First-principles data

An ordered monolayer of the carboxylic acid C19H38O2 (R-COOH → RCOO* + ½ H2, R = octadecyl) on unmodified aluminum (111) (Γ = 4.15 molecules nm⁻², 2/cell) was studied in rev-vdW-DF2, where its number of gauche dihedrals in the tail chains equals 0 per cell, its mean number of adsorbate–substrate bonds equals 2 per molecule and its average O(molecule)–Al(surface) bond distance equals 1.93 Å.
Within HSE06, P substituting for In near the pseudomorphic In0.5Ga0.5As/InP(001) interface (1.0 Å deep in InP from interface 1, site coordinated by 2 As and 2 P) (remark: one site in one model; one charge is only metastable; this method missed its lab check) is found to have an Et − Ev (+1/0), In0.5Ga0.5As of 0.58 eV, a (+1/0) charge transition level below the CBM of In0.5Ga0.5As of -0.07 eV, an Et − Ev (+1/0), InP of 1.04 eV, a (+1/0) charge transition level below the CBM of InP of 0.28 eV, an Et − Ev (0/-1), In0.5Ga0.5As of 1.20 eV and a (0/-1) charge transition level below the CBM of In0.5Ga0.5As of -0.69 eV.
A surface O atom (bonded to 2 H; accepting an H bond from O, donating 2 H bonds to O; 1.5 Å above the adsorbate-free surface's top heavy atom) beside reacted acetic acid (split into C2H3O2 (on Al) and H (on O)) on AlN(0001) slab with a mixed top termination of 75% Al–OH and 25% Al–H2O (surface concentration Γ = 1.00 nm⁻²) was studied in r2SCAN+rVV10 (remark: the slab has an unscreened polarization field; the surface is metastable, as it has a lower form; other products may be lower), where its shortest O–H bond equals 1.00 Å, its longest O–H bond equals 1.01 Å, its H-bond distance as acceptor, measured to the H on the donor O equals 1.27 Å and its H···O length of the shortest donated hydrogen bond equals 1.62 Å.
Within HSE06, V_Si near the interface of SiO2 on the 4H polytype of SiC, (1-100) face (site coordinated to 4 C in the 4H-SiC layer, at a distance of 1.9 Å from interface 1) (remark: one site in one model; this method missed its lab check) is found to have an effective correlation energy U_eff at charge state -2 of 0.59 eV and an effective correlation energy U_eff at charge state -3 of 0.64 eV.
An O atom (bonded to 2 Ga and 1 Zn; 3.99 Å from the defect) at interstitial H (charge -1; as H on metal; nearest metals Zn at 1.6 Å, Ga at 1.8 Å, Ga at 2.9 Å, Zn at 3.1 Å and Zn at 3.2 Å) in amorphous Ga-Zn oxide (Ga:Zn = 2:1) was studied in HSE06 on r2SCAN geometries (remark: such values missed their lab check; a learned potential made the glass; usually not the lowest form at this charge), where its NQCC C_Q for ¹⁷O equals -5.19 MHz.
Hf on Si's site next to Sn on Si's site in α-quartz SiO2 in P3221 (charge -1, spin 1/2, about C1 symmetry, nucleus: O with 1 Si at 1.58 Å and 1 Sn at 2.02 Å, 2.02 Å from the atom with the most spin) was studied in HSE06 (remark: a lower, rearranged state exists), where its isotropic ¹⁷O hyperfine constant A_iso equals -123 MHz, its ¹⁷O dipolar hyperfine coupling T (A∥ = a_iso + 2T) equals -25.0 MHz, its ¹⁷O nuclear quadrupole coupling e²Qq/h equals 3.97 MHz, its asymmetry parameter η equals 0.82, its spin density integrated over the atom's Voronoi cell equals 0.157 electrons and its integrated s spin density inside the atomic PAW sphere equals 0.014 electrons.
Within r2SCAN+rVV10, the etch step (*Ge)GeF3 + *Ge-F → *Ge + *Ge + GeF4(g) (GeF4 leaving, with a neighbour's F; once the site has reacted with 2 F2) on (110)-oriented germanium in which every top surface atom carries one F atom (1.36 nm² slab model) (remark: this method missed its lab check on desorption; a better way to the gas may need less; may include the relief of strain in an etched pit; other bonds change too) is found to have a desorption energy E_des of the volatile product of -0.02 eV.
Within rev-vdW-DF2 on r2SCAN+rVV10 geometries, the reaction Si-H + NH3 → Si-NH2 + H2 of one molecule with one Si-H bond in hydrogenated amorphous silicon, with 10% H (modelled as H12Si108) (mean over 3 typical bonds) (remark: the same calculation in r2SCAN+rVV10 missed its lab check on reaction energies; a learned potential made the glass; some cells of the glass have a lower form) is found to have a ΔE_rxn (vs. free molecule + empty glass, by-product removed to the gas phase, negative = favourable) of -0.12 eV.
The reaction Zn(tfac)2* → Zn vacancy + Zn(tfac)2(g) (tfac = trifluoroacetylacetonate) at a top Zn atom (originally bonded to 4 Cl) on delta-ZnCl2 (100) (A = 1.82 nm² per surface cell) was studied in RPBE//r2SCAN+rVV10 (remark: not checked against measurements; a state may be metastable), where its energy required for desorption of the etch product equals -0.82 eV.
Within HSE06, substitutional silver on the zinc site next to substitutional nitrogen on the oxygen site in zincite (zinc oxide) (S = 1/2 center, net charge -1, symmetry ~C3v) is found to have a sum of Ag atomic spin populations of 0.24 electrons, a sum of N atomic spin populations of 0.58 electrons, a sum of O atomic spin populations of 0.14 electrons and a sum of Zn atomic spin populations of 0.04 electrons.
Within ωB97M-V/SMD//B3LYP-D4, the second intermediate species formed as H3PO4 splits the silicon–oxygen bond of SiF3-OSi(OH)3 (a cluster mimicking SiO2) in aqueous solution (1 further explicit water, etchant at 1 mol/L, associative path; at this point: adduct) is found to have a Si(central)–O(leaving) Wiberg index of 0.58, an IAO charge on the central Si atom of 1.96 e and a leaving-oxygen IAO charge of -1.04 e.
the gas-phase protolysis BBrF2 + HF → BF3 + HBr was studied in PBE0-D3(BJ)//ωB97X-D3(BJ) (remark: the same calculation in ωB97M-V missed its lab check on activation energies), where its activation enthalpy at 298 K relative to the separated reactants on the singlet surface equals 28.9 kJ mol⁻¹.